Computed values

DFT-LDA run on triclinic ordered BTe0.75Se0.25S (#1) finished: average volume per atom = 23.0 Å3/atom
DFT (PBEsol) run on orthorhombic PdAg5 (#65) finished: theoretical E_gap = 0.00 eV
DFT (PBEsol) run on tetragonal Ti4Rh2Pt2CuAg3Al4 (#121) finished: enthalpy of formation = -0.58 eV per atom
DFT (r2SCAN) run on MoTe2, Ta substituting for Mo in a sheet, 1 in 12 finished: work function = 5.12 eV
DFT (PBEsol) run on Co5NiCu4 (P3m1) finished: density of states within about 0.4 eV of the Fermi energy = 0.937 states/eV per atom, spin polarisation near the Fermi level = -56.59 %, maximum site-projected spin moment = 1.607 μ_B
mBEEF run on Al4Hf2ZrC6 (R3m), neutral C vacancy (site 1 of 6), 52-atom cell finished: density of states within about 0.4 eV of the Fermi energy = 0.158 states/eV per atom
SevenNet-0 (machine-learned potential) run on rhombohedral Y2SbTe (#166), neutral antimony-site vacancy, relative to the pure elements, supercell of 28 atoms finished: formation energy = 3.23 eV
hybrid DFT (HSE06) run on rhombohedral CsMgH3 (#166), substitutional oxygen on the hydrogen site (site 1 of 2), 11.1% O substitution finished: theoretical largest spacing between adjacent energy levels near the Fermi level = 3.474 eV, theoretical ε(lowest unoccupied) − ε(highest occupied) = 0.000 eV, total magnetic moment per cell = 1 μ_B, maximum site-projected spin moment = 0.460 μ_B